When HMgOF in Pmn21 is calculated with SevenNet-0 (machine-learned potential), the ΔEf is -2.44 eV per atom.